DFT results

Ru [P63/mmc], O-O pair (interstitial O), 96-site supercell, 1.95 Å apart, sharing 3 host neighbours, each O beside 4 Ru / r2SCAN (remark: not checked against measurements; the interaction reaches far, so further shells and periodic images may matter) / binding energy (positive for attraction) -2.186 eV
free-standing h-BN monolayer with one six-membered ring removed, plus one Ga adatom / HSE06+rVV10 on r²SCAN+rVV10 geometries (remark: the same calculation in r2SCAN+rVV10 missed its lab check) / E$_{b}$ at the lowest-energy site, relative to the free atom (positive = bound) 4.49 eV / energy of the lowest-energy site referenced to the adatom on the pristine sheet -4.18 eV
copper [#225], W-O pair (W on Cu's site and interstitial O), 108-site supercell, 1.89 Å apart, sharing 3 host neighbours, O beside 3 Cu / PBEsol on rescaled r²SCAN geometries (remark: not checked against measurements) / binding energy (positive for attraction) 0.481 eV
aluminum [#225], Ti-Ti pair (Ti on Al's site), 108-site supercell, 4.96 Å apart, on lattice sites 4.88 Å apart, sharing 2 host neighbours / PBEsol on rescaled r²SCAN geometries (remark: the same calculation in r2SCAN missed its lab check on indium's pairs in Cu and Ag; takes r2SCAN's k-mesh correction, which is too large for this functional) / binding energy (positive for attraction) 0.011 eV
Pt/1T-TiS$_{2}$ monolayer with one upper-face S monovacancy (one Pt atom, no substrate) / RPBE on r²SCAN+rVV10 geometries (remark: the same calculation in r2SCAN+rVV10 missed its lab check) / E$_{b}$ at the lowest-energy site, relative to the free atom (positive = bound) 4.16 eV / transition-state energy for penetration relative to the free atom -2.20 eV / energy of the lowest-energy site referenced to the adatom on the pristine sheet -0.52 eV / E$_{TS}$ for penetration vs. adatom on the pristine sheet 1.45 eV
Mo [Im-3m], Al-Al pair (Al on Mo's site), 108-site supercell, 2.76 Å apart, on lattice sites 2.73 Å apart, sharing no host neighbours / r2SCAN (remark: this method missed its lab check on indium's pairs in Cu and Ag) / binding energy (positive for attraction) -0.330 eV
one Pb atom on a free-standing h-BN monolayer with a four-atom vacancy (one N atom plus its three nearest neighbors removed) / rev-vdW-DF2 on r²SCAN+rVV10 geometries (remark: the same calculation in r2SCAN+rVV10 missed its lab check) / E$_{b}$ at the lowest-energy site, relative to the free atom (positive = bound) 5.00 eV / transition-state energy for penetration relative to the free atom -4.88 eV / energy of the lowest-energy site referenced to the adatom on the pristine sheet -4.51 eV / E$_{TS}$ for penetration vs. adatom on the pristine sheet -4.39 eV
one Ni atom on free-standing monolayer 1H-MoS$_{2}$ with one S vacancy in the top face, under 4% biaxial tensile strain / r²SCAN+rVV10 (remark: this method missed its lab check) / E$_{b}$ at the lowest-energy site, relative to the free atom (positive = bound) 4.43 eV / transition-state energy for penetration relative to the free atom -2.30 eV / adsorption energy at the most stable site relative to bulk Ni, negative if more stable than the bulk 0.42 eV / energy at the through-sheet saddle point with respect to bulk nickel 2.55 eV / energy of the lowest-energy site referenced to the adatom on the pristine sheet -1.00 eV / E$_{TS}$ for penetration vs. adatom on the pristine sheet 1.14 eV
single cobalt adatom on suspended monolayer GaSe without defects / rev-vdW-DF2 on r²SCAN+rVV10 geometries (remark: the same calculation in r2SCAN+rVV10 missed its lab check) / E$_{b}$ at the lowest-energy site, relative to the free atom (positive = bound) 3.81 eV / transition-state energy for penetration relative to the free atom -2.31 eV
one Ru atom on suspended single-layer 1H-WSe$_{2}$ with a vacancy cluster of one W plus its six nearest-neighbour Se atoms / r²SCAN+rVV10 (remark: this method missed its lab check; the empty opening is metastable) / E$_{b}$ at the lowest-energy site, relative to the free atom (positive = bound) 6.75 eV / adsorption energy at the most stable site relative to bulk Ru, negative if more stable than the bulk -0.08 eV / energy of the lowest-energy site referenced to the adatom on the pristine sheet -4.58 eV
single Y atom on freestanding 1H-MoS$_{2}$ monolayer with one S vacancy in the top S layer / HSE06+rVV10 on r²SCAN+rVV10 geometries (remark: the same calculation in r2SCAN+rVV10 missed its lab check) / E$_{b}$ at the lowest-energy site, relative to the free atom (positive = bound) 6.32 eV / transition-state energy for penetration relative to the free atom 0.25 eV / energy of the lowest-energy site referenced to the adatom on the pristine sheet -3.73 eV / E$_{TS}$ for penetration vs. adatom on the pristine sheet 2.84 eV
individual Co atom on free-standing graphene with a pore-6 defect (six atoms of one ring removed), its 6 edge atoms each decorated with a single H / HSE06+rVV10 on r²SCAN+rVV10 geometries (remark: the same calculation in r2SCAN+rVV10 missed its lab check) / E$_{b}$ at the lowest-energy site, relative to the free atom (positive = bound) 0.74 eV / transition-state energy for penetration relative to the free atom 0.40 eV / energy of the lowest-energy site referenced to the adatom on the pristine sheet -0.46 eV / E$_{TS}$ for penetration vs. adatom on the pristine sheet 0.67 eV
one K atom on free-standing monolayer 1T-PtSe2 with one Pt vacancy / rev-vdW-DF2 on r²SCAN+rVV10 geometries (remark: the same calculation in r2SCAN+rVV10 missed its lab check; a much deeper state that heals the lattice may be missing) / E$_{b}$ at the lowest-energy site, relative to the free atom (positive = bound) 2.58 eV / energy of the lowest-energy site referenced to the adatom on the pristine sheet -0.80 eV
Au/1T-SnS$_{2}$ monolayer with one upper-face S monovacancy (one Au atom, no substrate) / rev-vdW-DF2 on r²SCAN+rVV10 geometries (remark: the same calculation in r2SCAN+rVV10 missed its lab check) / E$_{b}$ at the lowest-energy site, relative to the free atom (positive = bound) 2.92 eV / transition-state energy for penetration relative to the free atom -1.32 eV / energy of the lowest-energy site referenced to the adatom on the pristine sheet -1.12 eV / E$_{TS}$ for penetration vs. adatom on the pristine sheet 0.48 eV
one zirconium atom on a free-standing graphene sheet with a 21.8° tilt boundary of 5- and 7-membered carbon rings / r²SCAN+rVV10 (remark: this method missed its lab check) / E$_{b}$ at the lowest-energy site, relative to the free atom (positive = bound) 3.01 eV / transition-state energy for penetration relative to the free atom 2.23 eV / adsorption energy at the most stable site relative to bulk Zr, negative if more stable than the bulk 2.95 eV / energy at the through-sheet saddle point with respect to bulk zirconium 8.19 eV / energy of the lowest-energy site referenced to the adatom on the pristine sheet -1.14 eV / E$_{TS}$ for penetration vs. adatom on the pristine sheet 4.10 eV
single nitrogen atom on a pristine suspended single-layer 1H-MoS$_{2}$ membrane / HSE06-D3(BJ) on r²SCAN+rVV10 geometries (remark: barely checked against measurements; a lower state that displaces an atom of the sheet isn't counted) / E$_{b}$ (most stable site, vs. free atom, positive when bound) 1.04 eV / energy relative to ½ N2 (at its deepest site) 3.83 eV
single Bi atom on suspended single-layer GaS with one V_S in the top face / r²SCAN+rVV10 (remark: this method missed its lab check; may not be converged) / E$_{b}$ at the lowest-energy site, relative to the free atom (positive = bound) 2.53 eV / transition-state energy for penetration relative to the free atom 2.00 eV / adsorption energy at the most stable site relative to bulk Bi, negative if more stable than the bulk 0.01 eV / energy at the through-sheet saddle point with respect to bulk bismuth 4.55 eV / energy of the lowest-energy site referenced to the adatom on the pristine sheet -2.33 eV / E$_{TS}$ for penetration vs. adatom on the pristine sheet 2.21 eV
one Ni atom on free-standing pristine monolayer 1T-PtSe2 / HSE06+rVV10 on r²SCAN+rVV10 geometries (remark: the same calculation in r2SCAN+rVV10 missed its lab check) / E$_{b}$ at the lowest-energy site, relative to the free atom (positive = bound) 1.58 eV
Ta (single atom) / free-standing pristine 1L 1H-MoS$_{2}$ / rev-vdW-DF2 on r²SCAN+rVV10 geometries (remark: the same calculation in r2SCAN+rVV10 missed its lab check; a lower state that displaces an atom of the sheet isn't counted) / E$_{b}$ at the lowest-energy site, relative to the free atom (positive = bound) 3.41 eV
single Hf atom on free-standing graphene with an O-doped divacancy (4 rim C atoms replaced by O) / RPBE on r²SCAN+rVV10 geometries (remark: the same calculation in r2SCAN+rVV10 missed its lab check; a lower state that displaces an atom of the sheet isn't counted) / E$_{b}$ at the lowest-energy site, relative to the free atom (positive = bound) 4.96 eV / energy of the lowest-energy site referenced to the adatom on the pristine sheet -4.08 eV
one vanadium atom on free-standing monolayer 1H-WS$_{2}$ with a vacancy of one tungsten and all its six sulfur neighbours / HSE06+rVV10 on r²SCAN+rVV10 geometries (remark: the same calculation in r2SCAN+rVV10 missed its lab check; the empty opening is metastable) / E$_{b}$ at the lowest-energy site, relative to the free atom (positive = bound) 6.46 eV / energy of the lowest-energy site referenced to the adatom on the pristine sheet -4.94 eV
single Rh atom on freestanding 1H-MoSe$_{2}$ monolayer with one Se vacancy in the top Se layer / RPBE on r²SCAN+rVV10 geometries (remark: the same calculation in r2SCAN+rVV10 missed its lab check) / E$_{b}$ at the lowest-energy site, relative to the free atom (positive = bound) 3.97 eV / transition-state energy for penetration relative to the free atom -0.76 eV / energy of the lowest-energy site referenced to the adatom on the pristine sheet -1.86 eV / E$_{TS}$ for penetration vs. adatom on the pristine sheet 1.35 eV
one Fe atom on unsupported monolayer 1H-MoS$_{2}$ with a 21.8° tilt boundary of pentagon-heptagon pairs, S-S bonded / rev-vdW-DF2 on r²SCAN+rVV10 geometries (remark: the same calculation in r2SCAN+rVV10 missed its lab check) / E$_{b}$ at the lowest-energy site, relative to the free atom (positive = bound) 5.80 eV / transition-state energy for penetration relative to the free atom -4.71 eV / energy of the lowest-energy site referenced to the adatom on the pristine sheet -3.52 eV / E$_{TS}$ for penetration vs. adatom on the pristine sheet -2.42 eV
individual Zn atom on free-standing graphene with a pore-6 defect (six atoms of one ring removed), its 6 edge atoms each decorated with a single H / rev-vdW-DF2 on r²SCAN+rVV10 geometries (remark: the same calculation in r2SCAN+rVV10 missed its lab check) / E$_{b}$ at the lowest-energy site, relative to the free atom (positive = bound) 0.15 eV / transition-state energy for penetration relative to the free atom 1.84 eV / energy of the lowest-energy site referenced to the adatom on the pristine sheet -0.02 eV / E$_{TS}$ for penetration vs. adatom on the pristine sheet 1.97 eV